Simulation summary

Pd3AgZn (space group C2/m) by DFT (r2SCAN) -> mean ε2 over 800–2500 nm (interband only, no Drude term) 26
Zr-Pt-Ga compound Zr3Pt2Ga4 (space group C2/m) by DFT (r2SCAN) -> mean ε2 over 800–2500 nm (interband only, no Drude term) 34
WNi3Pd2 (space group Cmmm) by DFT (r2SCAN) -> mean ε2 over 800–2500 nm (interband only, no Drude term) 59
Pt-Au compound PtAu4 (space group Cmmm) by DFT (r2SCAN) -> mean ε2 over 800–2500 nm (interband only, no Drude term) 25
PuMnGe (plutonium manganese germanide) (space group P63/mmc) by DFT (r2SCAN) -> mean ε2 over 800–2500 nm (interband only, no Drude term) 25
Er-Ag-Sn compound ErAgSn (space group P63mc) by DFT (r2SCAN) -> mean ε2 over 800–2500 nm (interband only, no Drude term) 11
La-Pd-Sn compound La2Pd2Sn (space group Immm) by DFT (r2SCAN) -> mean ε2 over 800–2500 nm (interband only, no Drude term) 29
Ta-Nb-Sn compound Ta4NbSn2 (space group R-3m) by DFT (r2SCAN) -> mean ε2 over 800–2500 nm (interband only, no Drude term) 39
Nb-W-Al compound Nb14WAl (space group P4/mmm) by DFT (r2SCAN) -> mean ε2 over 800–2500 nm (interband only, no Drude term) 59
Hf-Rh-Ag compound Hf3Rh4Ag (space group R-3m) by DFT (r2SCAN) -> mean ε2 over 800–2500 nm (interband only, no Drude term) 26
La-Sc-Pd-Al compound LaSc2Pd4Al (space group R-3m) by DFT (r2SCAN) -> mean ε2 over 800–2500 nm (interband only, no Drude term) 49
YPdGe2 (yttrium palladium germanide) (space group R-3m) by DFT (r2SCAN) -> mean ε2 over 800–2500 nm (interband only, no Drude term) 22
Y-Au-Al-Sn compound Y3AuAl3Sn2 (space group P-62m) by DFT (r2SCAN) -> mean ε2 over 800–2500 nm (interband only, no Drude term) 26
TiZnSn (space group Amm2) by DFT (r2SCAN) -> mean ε2 over 800–2500 nm (interband only, no Drude term) 30
YSc3Pt4 (space group P4/mmm) by DFT (r2SCAN) -> mean ε2 over 800–2500 nm (interband only, no Drude term) 8.2
Mn-Cu-Al compound Mn2CuAl (space group P4mm) by DFT (r2SCAN) -> mean ε2 over 800–2500 nm (interband only, no Drude term) 40
V-Fe-Pt compound V3Fe2Pt3 (space group Immm) by DFT (r2SCAN) -> mean ε2 over 800–2500 nm (interband only, no Drude term) 41
Sc-Nb-Co compound ScNbCo2 (space group P4/mmm) by DFT (r2SCAN) -> mean ε2 over 800–2500 nm (interband only, no Drude term) 20
Fe-Pt compound FePt2 (space group Cmcm) by DFT (r2SCAN) -> mean ε2 over 800–2500 nm (interband only, no Drude term) 47
CuNb2S6 (copper niobium sulfide) (space group C2/m) by r2SCAN+rVV10 -> mean ε2 over 800–2500 nm (interband only, no Drude term) 10
YIrGe (yttrium iridium germanide) (space group P-62m) by DFT (r2SCAN) -> mean ε2 over 800–2500 nm (interband only, no Drude term) 19
TaWB2 (tantalum tungsten boride) (space group Amm2) by DFT (r2SCAN) -> mean ε2 over 800–2500 nm (interband only, no Drude term) 32
BaAc2Mn2O7 (barium actinium manganese oxide) (space group I4/mmm) by r2SCAN+U -> mean ε2 over 800–2500 nm (interband only, no Drude term) 4.7
Sc-Rh-Pd-Ga compound ScRhPdGa (space group I-4m2) by DFT (r2SCAN) -> mean ε2 over 800–2500 nm (interband only, no Drude term) 22
Rh2IrO6 (rhodium iridium oxide) (space group Pnnm) by DFT (r2SCAN) -> mean ε2 over 800–2500 nm (interband only, no Drude term) 15
Lu-Ir-Ga compound Lu3Ir3Ga8 (space group Immm) by DFT (r2SCAN) -> mean ε2 over 800–2500 nm (interband only, no Drude term) 32
La-Pt-In compound La3Pt8In (space group R3m) by DFT (r2SCAN) -> mean ε2 over 800–2500 nm (interband only, no Drude term) 34
Ca3Ni2As4 (calcium nickel arsenide) (space group C2/m) by DFT (r2SCAN) -> mean ε2 over 800–2500 nm (interband only, no Drude term) 11
Pd-Au-Zn compound Pd4Au2Zn3 (space group C2/m) by DFT (r2SCAN) -> mean ε2 over 800–2500 nm (interband only, no Drude term) 24
Ba-Ca-Al-Sn compound Ba2Ca3Al5Sn (space group P-6m2) by DFT (r2SCAN) -> mean ε2 over 800–2500 nm (interband only, no Drude term) 32
Lu3Ni2Ge3 (lutetium nickel germanide) (space group Cmcm) by DFT (r2SCAN) -> mean ε2 over 800–2500 nm (interband only, no Drude term) 30
Sc2ZnGa3 (space group Fmmm) by DFT (r2SCAN) -> mean ε2 over 800–2500 nm (interband only, no Drude term) 22